r2SCAN+rVV10 run on bismuth magnesium aluminum telluride BiMg7AlTe7 in R3m, No. 160 finished: modulus of rigidity = 14 GPa, modulus of elasticity = 37 GPa
DD-RSH-CAM run on magnesium metavanadate in P-31m, No. 162 finished: calculated bandgap = 3.48 eV
DFT (r2SCAN) run on Mn2Co3Ga in Cmmm finished: ΔH_f = -0.17 eV/atom
DFT (r2SCAN) run on palladium gallium silicide Pd2GaSi in P2_1, No. 4, (102) surface finished: vacuum work function = 4.71 eV
r2SCAN+D4 run on tantalum molybdenum telluride Ta2MoTe6 in C2/m, No. 12 finished: ΔH_f = -0.37 eV/atom
r2SCAN+rVV10 run on VO2(OH)·H2O in Pc, No. 7 finished: ρ = 2.95 g/cc, E_compound − E_competing phases = 29 meV per atom, E_coh = 4.59 eV/atom; vs lab value: V2O5(H2O)3 (navajoite): density = 2.56 g/cm³
DFT (r2SCAN) run on Pd3AgSn4 in P63/mmc, (30-31) surface finished: surface energy per unit area = 0.96 J m-2
DFT (r2SCAN) run on CaLu2Rh2GeSi2 in Cmc2_1, No. 36 finished: net magnetic moment μ = 0.00 μB/atom
LAK run on barium strontium magnesium phosphide BaSrMgP2 in Cmc2_1, No. 36 finished: cell volume per atom = 29.1 A^3/atom
DFT (r2SCAN) run on hafnium zirconium lead carbide Hf3Zr6Pb2C6 in P-31m, No. 162 finished: net magnetic moment μ = 0.00 μB/atom
DFT (r2SCAN) run on palladium silicide Pd13Si2 in P-1, No. 2 finished: ρ = 10.84 g/cc, E_compound − E_competing phases = 33 meV per atom, E_coh = 4.47 eV/atom, DOS at the Fermi level = 0.53 per eV per atom
DFT (r2SCAN) run on LuScC in R3 finished: ΔH_f = -0.48 eV/atom
hybrid DFT (HSE06) run on Rb3MnRh2Sn4O14 in P-1, No. 2 finished: calculated E_g^dir = 3.05 eV
a learned potential, on slabs that it relaxed and DFT didn't run on CdIn6SnP8 in F-43m finished: average surface energy of the equilibrium crystal shape from slabs relaxed with a machine-learned potential rather than DFT = 0.85 J m-2, area fraction of the dominant facet family in the Wulff shape (MLIP-relaxed slabs, no DFT relaxation) = 90 %, Wulff shape flatness (MLIP-relaxed slabs, no DFT relaxation) = 1, Wulff shape elongation (MLIP-relaxed slabs, no DFT relaxation) = 1, sphericity Ψ of the Wulff construction from slabs optimized with a machine-learned interatomic potential and not with DFT = 0.93
DFT (r2SCAN) run on thallium tin fluoride TlSn2F5 in P3, No. 143 finished: B_0 = 15 GPa
DFT (r2SCAN) run on Ru7IrB16 in Imm2 finished: net magnetic moment μ = 0.00 μB/atom
r2SCAN+rVV10 run on HgGa2S3Br2 in Amm2, No. 38 finished: ρ = 4.95 g/cc, E_compound − E_competing phases = 21 meV per atom, E_coh = 3.07 eV/atom
DFT (r2SCAN) run on potassium titanium sulfide KTi2S4 in P2_1/m, No. 11 finished: B_0 = 36 GPa
DFT (r2SCAN) run on Y2GaIrW2O12 in Pc, No. 7 finished: B_0 = 183 GPa
r2SCAN+U run on radium cerium platinum oxide Ra2CePtO6 in P6_3/mmc, No. 194, (10-10) surface (remark: with the H2O split) finished: E_ads (H2O, metal/metalloid ion site) = -1.67 eV, cation-site adsorption energy of CO relative to that of H2O = 0.12 eV
DFT (r2SCAN) run on thallium lutetium zirconium oxide TlLuZr2O6 in R-3, No. 148 finished: ρ = 5.87 g/cc, E_compound − E_competing phases = 161 meV per atom, E_coh = 6.64 eV/atom
r2SCAN+D4 run on platinum ditelluride in P-3m1, No. 164 finished: B_0 = 54 GPa
DD-r2SCANH with spin-orbit coupling run on Mg4Te3S in Pmm2 finished: difference between the lowest direct and fundamental band gaps (E_dir − E_g) in DD-r2SCANH = 0.00 eV
DFT (r2SCAN) run on CaAl2SiC3 in P6_3mc, No. 186, (10-10) surface finished: surface energy per unit area = 1.57 J m-2